HSE06 on r2SCAN geometries gives an O atom (bonded to 2 Ga and 1 Zn; 2.99 Å from the defect) at an O vacancy holding one H (charge -1; as H on metal; the missing O was bonded to 1 In, 1 Ga and 1 Zn; nearest metals In at 2.0 Å, Zn at 2.0 Å, Ga at 2.0 Å, Ga at 3.0 Å and Zn at 3.7 Å) in reduced-density amorphous InGaZnO₄ (ρ = 4.75 g cm⁻³) (remark: such values missed their lab check; a learned potential made the glass; it may ionize in a larger cell; metals trap two of the electrons, and in HSE06 such forms are almost never as stable as charge +1) a ¹⁷O quadrupolar coupling constant C_Q of 5.24 MHz. HSE06 on r2SCAN geometries predicts that an O atom (bonded to 2 In and 1 Ga; 3.08 Å from the defect) at an O vacancy holding one H (charge +1; as H on metal; the missing O was bonded to 2 In and 1 Ga; nearest metals Ga at 1.6 Å, In at 2.2 Å, In at 2.6 Å, In at 3.2 Å and In at 3.6 Å) in amorphous multicomponent oxide with In, Ga and Zn cations in a mole ratio of 3:1:1 (remark: such values missed their lab check; a learned potential made the glass) has a ¹⁷O quadrupolar coupling constant C_Q of 5.75 MHz. r2SCAN predicts that an O atom (bonded to 2 In and 1 Ga; 3.91 Å from the defect) at interstitial H (charge +1; as a hydroxyl; nearest metals Ga at 2.3 Å, Ga at 2.5 Å, Ga at 2.6 Å, In at 2.7 Å and In at 3.5 Å) in amorphous multicomponent oxide with In, Ga and Zn cations in a mole ratio of 2:2:1 (remark: such values missed their lab check; a learned potential made the glass; includes a lasting rearrangement of the glass) has a ¹⁷O quadrupolar coupling constant C_Q of 5.43 MHz and a quadrupolar asymmetry parameter ηQ of 0.38. r2SCAN predicts that an O atom (bonded to 3 In and 1 Zn; 3.09 Å from the defect) at interstitial H (charge -1; as a hydroxyl; nearest metals In at 2.6 Å, Ga at 2.7 Å, In at 2.7 Å, In at 2.7 Å and In at 2.8 Å) in amorphous multicomponent oxide with In, Ga and Zn cations in a mole ratio of 10:1:1 (remark: such values missed their lab check; a learned potential made the glass; it may ionize in a larger cell; metals trap two of the electrons, and in HSE06 such forms are almost never as stable as charge +1) has a ¹⁷O quadrupolar coupling constant C_Q of 4.64 MHz and a quadrupolar asymmetry parameter ηQ of 0.44. r2SCAN predicts that an O atom (bonded to 4 In; 3.82 Å from the defect) at an O vacancy (charge 0; the missing O was bonded to 3 In; nearest metals In at 1.9 Å, In at 2.4 Å, In at 3.1 Å, In at 3.7 Å and In at 3.8 Å) in In₂O₃ with an amorphous structure (remark: such values missed their lab check; a learned potential made the glass; the structure isn't a minimum in HSE06; it may ionize in a larger cell; includes a lasting rearrangement of the glass; the sign means little, as η is near 1) has a ¹⁷O quadrupolar coupling constant C_Q of 2.68 MHz and a quadrupolar asymmetry parameter ηQ of 0.97. HSE06 on r2SCAN geometries gives an O atom (bonded to 1 In, 2 Ga and 1 Zn; 3.79 Å from the defect) at interstitial H (charge -1; as a hydroxyl; nearest metals In at 2.6 Å, In at 2.6 Å, Ga at 2.7 Å, Zn at 2.8 Å and In at 3.1 Å) in amorphous multicomponent oxide with In, Ga and Zn cations in a mole ratio of 3:1:2 (remark: such values missed their lab check; a learned potential made the glass; it may ionize in a larger cell; metals trap two of the electrons, and in HSE06 such forms are almost never as stable as charge +1) a ¹⁷O quadrupolar coupling constant C_Q of -3.94 MHz. HSE06 on r2SCAN geometries gives an O atom (bonded to 1 In, 1 Ga and 1 Zn; 3.86 Å from the defect) at interstitial H (charge +1; as a hydroxyl; nearest metals Zn at 2.4 Å, In at 2.4 Å, Zn at 2.5 Å, Zn at 2.7 Å and Zn at 2.7 Å) in amorphous multicomponent oxide with In, Ga and Zn cations in a mole ratio of 1:3:2 (remark: such values missed their lab check; a learned potential made the glass) a ¹⁷O quadrupolar coupling constant C_Q of 5.62 MHz. LAK on r2SCAN geometries gives an O atom (bonded to 1 In, 1 Ga and 2 Zn; 3.96 Å from the defect) at an O vacancy (charge +2; the missing O was bonded to 1 In, 1 Ga and 2 Zn; nearest metals Zn at 1.7 Å, In at 2.3 Å, Ga at 2.5 Å, Zn at 3.1 Å and Zn at 3.3 Å) in amorphous multicomponent oxide with In, Ga and Zn cations in a mole ratio of 1:1:2 (remark: such values missed their lab check; a learned potential made the glass; includes a lasting rearrangement of the glass) a ¹⁷O quadrupolar coupling constant C_Q of 2.48 MHz.